[SevenNet-l3i5 (machine-learned potential)] RbKLiTiOF5 [Imm2]: softest optical mode frequency at q = 0 (negative if unstable) = 86.64 cm-1
[r²SCAN] In2Ga2N3Sb [R3m]: softest optical mode frequency at q = 0 (negative if unstable) = 43.43 cm-1